Simulation summary

| formula | case | functional | remark | intrinsic coercive field from the path's steepest slope (forward) [MV/cm] | intrinsic coercive field from the path's steepest slope (backward) [MV/cm] |
|---|---|---|---|---|---|
| polar o-Hf₀.₅Zr₀.₅O₂ with 6.25% of the cations replaced by Er and 1.56% of the O sites left vacant as compensation | (001) film at +2% biaxial strain, one quasi-random Hf15Zr15Er2O63 cell, uniform polarization reversal with oxygen crossing the cation planes, through Pbcm | r2SCAN+rVV10 | this method missed its lab check; real films switch at far lower fields | 16.6 | 15.5 |
| polar o-Hf₀.₅Zr₀.₅O₂ with 6.25% of the cations replaced by Ca and 3.12% of the O sites left vacant as compensation | (111) film at 0% biaxial strain, one quasi-random Hf15Zr15Ca2O62 cell, uniform polarization reversal with oxygen crossing the cation planes, through Pbcm | r²SCAN | the same calculation in r2SCAN+rVV10 missed its lab check; real films switch at far lower fields | 19.0 | 18.6 |
| Hf₀.₅Zr₀.₅O₂ in the polar orthorhombic (Pca2₁) phase with anion-site N (3.12%) and compensating vacancies on 1.56% of the O sites | (001) film at 0% biaxial strain, one quasi-random Hf16Zr16O61N2 cell, uniform polarization reversal through the tetragonal structure | r²SCAN | the same calculation in r2SCAN+rVV10 missed its lab check; the tetragonal structure is distorted; real films switch at far lower fields | 13.6 | 10.1 |
| polar o-Hf₀.₅Zr₀.₅O₂ co-doped with cation-site Y (6.25%) and anion-site H (3.12%) | stress-free, one quasi-random Hf15Zr15Y2O62H2 cell, uniform polarization reversal through the tetragonal structure | DFT-LDA | the same calculation in r2SCAN+rVV10 missed its lab check; real films switch at far lower fields | 10.5 | 10.2 |
| Mg- and Ta-codoped o-HfO₂ (Pca2₁), Mg at 6.25% and Ta at 12.5% of the cation sublattice | stress-free, one quasi-random Hf26Ta4Mg2O64 cell, uniform polarization reversal through the tetragonal structure | r2SCAN+rVV10 | this method missed its lab check; the tetragonal structure is distorted; real films switch at far lower fields | 14.7 | 15.2 |
| polar orthorhombic (Pca21) ZrO2 with Ga on 6.25% of the cation sites and compensating vacancies on 1.56% of the O sites | (111) film at 0% biaxial strain, one quasi-random Zr30Ga2O63 cell, uniform polarization reversal with oxygen crossing the cation planes, through Pbcm | r2SCAN+rVV10 | this method missed its lab check; real films switch at far lower fields | 14.5 | 13.3 |
| polar o-Hf₀.₅Zr₀.₅O₂ with 3.12% of the cations replaced by Ba and 1.56% of the O sites left vacant as compensation | (001) film at -2% biaxial strain, one quasi-random Zr16Hf15BaO63 cell, uniform polarization reversal with oxygen crossing the cation planes, through Pbcm | r²SCAN | the same calculation in r2SCAN+rVV10 missed its lab check; real films switch at far lower fields | 18.2 | 19.8 |
| wurtzite-type AlN with indium substituted on 8.33% and lanthanum on 8.33% of the cation sites | stress-free, one quasi-random Al40In4La4N48 cell, uniform polarization reversal through the layered hexagonal structure | r²SCAN | the same calculation in r2SCAN+rVV10 missed its lab check; real films switch at far lower fields | 34.8 | 33.9 |
| polar o-HfO₂ with 6.25% of the cations replaced by La and 1.56% of the O sites left vacant as compensation | (111) film at +1% biaxial strain, one quasi-random Hf30La2O63 cell, uniform polarization reversal with the polar and spacer layers swapping roles | r²SCAN | the same calculation in r2SCAN+rVV10 missed its lab check; real films switch at far lower fields | 11.8 | 10.3 |
| Sc- and Mo-codoped o-HfO₂ (Pca2₁), Sc at 12.5% and Mo at 6.25% of the cation sublattice | stress-free, one quasi-random Hf26Sc4Mo2O64 cell, uniform polarization reversal through the tetragonal structure | r2SCAN+rVV10 | this method missed its lab check; the tetragonal structure is distorted; real films switch at far lower fields | 14.8 | 12.7 |
| polar o-ZrO₂ with 6.25% of the cations replaced by Nd and 1.56% of the O sites left vacant as compensation | (111) film at 0% biaxial strain, one quasi-random Zr30Nd2O63 cell, uniform polarization reversal with the polar and spacer layers swapping roles | GGA-PBEsol | the same calculation in r2SCAN+rVV10 missed its lab check; real films switch at far lower fields | 7.7 | 3.4 |
| HfO₂ in the polar orthorhombic (Pca2₁) phase with anion-site N (3.12%) and compensating vacancies on 1.56% of the O sites | (001) film at 0% biaxial strain, Hf32O61N2 cell, uniform polarization reversal through the tetragonal structure | r2SCAN+rVV10 | this method missed its lab check; real films switch at far lower fields | 17.2 | 13.8 |